Computed values

Compound; Space group; Case; measured; Theory; Remark; Result
SrCd4S5; R-3m; -; -; DFT (PBEsol); doubtful; harmonic mean of the directional hole effective masses 0.544 mₑ
Pt2Ni2GeSi3; Pm; +2% uniaxial strain along [100]; -; rSCAN; -; density of states within about 0.2 eV of the Fermi energy 0.241 states/eV per atom
rutile titanium dioxide; P4_2/mnm; ε_[001] = -1%, uniaxial; unstrained TiO2 (rutile, P42/mnm): smallest direct gap 3.2 eV; HSE06 hybrid DFT; -; calculated min. direct gap 3.344 eV
CsNaCl2; R-3m; under biaxial strain of +3% in the (0001) plane; -; GW (G0W0@PBE); -; calculated min. direct gap 7.087 eV